Simulation summary

r²SCAN run on rock salt MgO, neutral missing Mg atom, 54-atom simulation cell finished: average outward movement of the atoms coordinating the defect site = 0.106 Å, maximum host-atom displacement = 0.106 Å
GGA-PBE run on LiLaTiO4 (P4/nmm), (100) surface, 3.8 Å film finished: nearest-neighbor distance averaged over all atoms = 1.985 Å, distance between the top and bottom atomic planes of the slab = 4.073 Å, shortest interatomic distance = 1.767 Å
r²SCAN run on tetragonal ZrAl3 finished: a-axis length = 4.002 Å, length of lattice vector c = 17.18 Å, density = 4.156 g/cc, nearest-neighbor distance averaged over all atoms = 2.831 Å, average distance between Zr and its 12 nearest neighbours = 2.902 Å; vs experiment: a = 4.01, c = 17.32 Å (tetragonal), density 4.098 g/cm³ (X-ray density)
WC run on orthorhombic NiSi (001) surface (#62), slab thickness = 14.0 Å finished: mean density of states in a window of roughly ±0.2 eV centred on E_F = 0.405 states/eV per atom